First-principles data

r2SCAN meta-GGA gives TlAgZnF6 (P-31c) an energy spacing of the two uppermost valence bands of 0.00 eV.